Computed values

With DD-PBE0, we obtain for the F_O defect in amorphous InGaZnO₄ with a low mass density of 5.24 g cm⁻³ (at an O position whose bonds measured 1.84 and 1.84 Å to Ga and 2.04 Å to Zn before the defect was introduced) (remark: a learned potential made the glass; not checked against measurements; one site in one model) a Fermi level, counted upwards from the conduction band minimum, at which the ion takes two electrons and parts into a neutral O vacancy and a distant ion (charge +1) of -0.30 eV.